LaCu2Sn in Pmmn by r2SCAN => principal component of the electric field gradient at the lanthanum site 1.92 ×10²¹ V/m², EFG asymmetry parameter η at the La site 0.76, magnitude of e²qQ/h at the La site 9.58 MHz, position of the highest-frequency peak in the lanthanum NQR spectrum 1.93 MHz, principal component of the electric field gradient at the copper site 5.29 ×10²¹ V/m², EFG asymmetry parameter η at the Cu site 0.18
K2AuBr7 in I4/mmm, #139 by r²SCAN+rVV10 => principal component of the electric field gradient at the potassium site 0.007 ×10²¹ V/m², EFG asymmetry parameter η at the K site 0.00, magnitude of e²qQ/h at the K site 0.0098 MHz, position of the highest-frequency peak in the potassium NQR spectrum 0.0049 MHz
Ba2Sr2Au3 in I213 by r2SCAN => principal component of the electric field gradient at the barium site -4.64 ×10²¹ V/m², EFG asymmetry parameter η at the Ba site 0.00, magnitude of e²qQ/h at the Ba site 26.5 MHz, position of the highest-frequency peak in the barium NQR spectrum 13.2 MHz, principal component of the electric field gradient at the strontium site -0.76 ×10²¹ V/m², EFG asymmetry parameter η at the Sr site 0.00
InGa2Sn2 in I4/mmm, #139 by r2SCAN => principal component of the electric field gradient at the indium site -2.59 ×10²¹ V/m², EFG asymmetry parameter η at the In site 0.00, magnitude of e²qQ/h at the In site 48.3 MHz, position of the highest-frequency peak in the indium NQR spectrum 8.05 MHz, principal component of the electric field gradient at the gallium site -7.33 ×10²¹ V/m², EFG asymmetry parameter η at the Ga site 0.00
Sr2NiAgAs2 in P-6m2, #187 by r2SCAN => principal component of the electric field gradient at the strontium site -1.75 ×10²¹ V/m², EFG asymmetry parameter η at the Sr site 0.00, magnitude of e²qQ/h at the Sr site 12.9 MHz, position of the highest-frequency peak in the strontium NQR spectrum 2.15 MHz, principal component of the electric field gradient at the silver site 20.6 ×10²¹ V/m², EFG asymmetry parameter η at the Ag site 0.00
La2Ni15Au2 in R-3m, #166 by r2SCAN => principal component of the electric field gradient at the lanthanum site 3.46 ×10²¹ V/m², EFG asymmetry parameter η at the La site 0.00, magnitude of e²qQ/h at the La site 17.2 MHz, position of the highest-frequency peak in the lanthanum NQR spectrum 3.69 MHz
VS2 in P-6m2 by r²SCAN+rVV10 => principal component of the electric field gradient at the vanadium site -5.92 ×10²¹ V/m², EFG asymmetry parameter η at the V site 0.00, magnitude of e²qQ/h at the V site 7.45 MHz, position of the highest-frequency peak in the vanadium NQR spectrum 1.60 MHz, principal component of the electric field gradient at the sulfur site -5.38 ×10²¹ V/m², EFG asymmetry parameter η at the S site 0.00
Ba2Ir4Sn5 in Cmcm, #63 by r2SCAN => principal component of the electric field gradient at the barium site 11.8 ×10²¹ V/m², EFG asymmetry parameter η at the Ba site 0.20, magnitude of e²qQ/h at the Ba site 67.2 MHz, position of the highest-frequency peak in the barium NQR spectrum 33.8 MHz
Zr5Co2Au2 in Cmce, #64 by r2SCAN => principal component of the electric field gradient at the cobalt site 4.05 ×10²¹ V/m², EFG asymmetry parameter η at the Co site 0.14, magnitude of e²qQ/h at the Co site 41.1 MHz, position of the highest-frequency peak in the cobalt NQR spectrum 8.80 MHz
Ba2LaF6 in Immm, #71 by r2SCAN => principal component of the electric field gradient at the barium site 4.34 ×10²¹ V/m², EFG asymmetry parameter η at the Ba site 0.65, magnitude of e²qQ/h at the Ba site 24.8 MHz, position of the highest-frequency peak in the barium NQR spectrum 13.2 MHz, principal component of the electric field gradient at the lanthanum site -2.75 ×10²¹ V/m², EFG asymmetry parameter η at the La site 0.29
NiCrTe4 in P2/m by r²SCAN+rVV10 => principal component of the electric field gradient at the nickel site 1.64 ×10²¹ V/m², EFG asymmetry parameter η at the Ni site 0.11, magnitude of e²qQ/h at the Ni site 6.44 MHz, position of the highest-frequency peak in the nickel NQR spectrum 3.22 MHz, principal component of the electric field gradient at the chromium site 0.92 ×10²¹ V/m², EFG asymmetry parameter η at the Cr site 0.31
Zr2FeCo in P4/mmm by r2SCAN => principal component of the electric field gradient at the zirconium site 1.01 ×10²¹ V/m², EFG asymmetry parameter η at the Zr site 0.56, magnitude of e²qQ/h at the Zr site 4.29 MHz, position of the highest-frequency peak in the zirconium NQR spectrum 1.22 MHz, principal component of the electric field gradient at the iron site -0.52 ×10²¹ V/m², EFG asymmetry parameter η at the Fe site 0.00